MgGaInO4 (space group R3m), (11-20) surface, 8.4 Å thick by PBE → ionization potential 5.83 eV